Computed values

Within optPBE-vdW, CsKNb2O6 in R3m, No. 160 (remark: doubtful: the cell and its end members may not have kept one structure) is found to have an excess enthalpy over a mechanical mixture of R3m KNbO3 and R3m CsNbO3 of 25.76 meV/atom.